First-principles data

1. LuFe₂Pb₂ (I4/mmm): DFT-PBE density of states within about 0.2 eV of the Fermi energy 0.685 states/eV per atom, degree of spin polarisation around E_F -9.67 %, maximum local spin moment 2.447 μB
2. GdLuO₃ (P3m1): DFT-HSE06 computed band gap 5.54 eV
3. ordered Ge₁.₅Si₁.₅N₄ (C2), -3% biaxial strain in the (100) plane: DFT-PBE CBM effective mass 0.45 m_0
4. YGaN₂ (P3m1), at 3 GPa: DFT-r2SCAN cell volume per atom 14.5 A^3/atom
5. 2H-WSSe: PBE+D3(BJ) cell volume per atom 18.6 A^3/atom
6. ordered W₀.₅Mo₀.₅O₃ (Fm3̄m): DFT-PBE E_form -1.99 eV/atom
7. Pd₂Ni₅ (R3̄m), spins ferromagnetic: DFT-PBEsol length of lattice vector a 2.580 Å, lattice parameter c 42.93 Å, density ρ 10.19 g/cm³, mean NN distance 2.468 Å
8. ordered Nb₀.₂₅Ta₀.₇₅P (Pm), +1.2% uniaxial strain along [100]: DFT-PBE density of states within about 0.2 eV of the Fermi energy 0.421 states/eV per atom, strain-induced change in total energy 0.930 meV per atom, longitudinal stress in uniaxial tension (+) or compression (−) 1.301 GPa
9. cobalt metal (Co) (Im3̄m): rSCAN net spin moment 1.97 μB per atom [measured: saturation moment per atom 1.41 μB (bcc)]
10. ZrAg (P4/mmm): DFT-PBEsol E_form -0.07 eV/atom
11. KBiHf2O6 (P4/mmm): DFT-PBE E_form -2.57 eV/atom
12. perovskite Ti₃AlC: MACE-MPA-0 (machine-learned potential) E_form -0.62 eV/atom